{"formula": "SiO₂-covered Si(001) strained by 1.5% in biaxial compression", "case": "Si atom (bonded to 4 Si at 2.35 to 2.43 Å; 0.5 Å into the Si from the interface) in a stack", "xc": "PBEsol ΔSCF on HSE06 geometries", "remark": "atoms' shifts narrowly missed their lab check; one small model of the interface; the frozen core made Si's shifts 12% too large in test molecules", "core-level Si 2p binding-energy shift (relative to the mean line inside the Si) [eV]": 0.13, "initial-state part of the Si 2p shift (relative to the mean line inside the Si) [eV]": 0.04, "final-state (screening) part of the Si 2p shift (relative to the mean line inside the Si) [eV]": 0.09}